1. amorphous N36C35Si29 at 2.783 g/cm³: r2SCAN+rVV10 (remark: a learned potential made the glass) pressure in the simulation cell -3.1 GPa
2. glassy B0.45C0.05N0.4H0.1 (mass density 2.497 g cm⁻³): r2SCAN+rVV10 (remark: a learned potential made the glass) pressure in the simulation cell 2.2 GPa